First-principles data

Ag2HfWO6 in R-3 by HSE06 hybrid DFT => θD from elastic constants 424.6 K
Ca4SiGeO8 in F222 by rigid-ion Morse (force field) => θD from elastic constants 480.1 K
GeSiS2Se2 in C2 by DFT-LDA => θD from elastic constants 236.5 K
InAl3N2P2 in P3m1 by DFT (PBEsol) => θD from elastic constants 465.6 K
SrH4O2BrCl in Cm by HSEsol => θD from elastic constants 144.8 K
PdSbAs in Pmn21 by DFT (PBEsol) => θD from elastic constants 253.8 K
In5N2P2As in Imm2 by MACE-MPA-0 (machine-learned potential) => θD from elastic constants 269.5 K
NiW3B4 in Cm by PET-OMat-S (machine-learned potential) => θD from elastic constants 476.0 K
CuGaC4PN3 in R3m by DFT (PBEsol) => θD from elastic constants 167.4 K
Ag3Ga in P-6m2 by DFT (PBEsol) => θD from elastic constants 242.4 K
CuAu2AsSe4 in I-42m by DFT (PBEsol) => θD from elastic constants 151.2 K
LiMgInO3 in Imm2 by DFT (PBEsol) => θD from elastic constants 603.0 K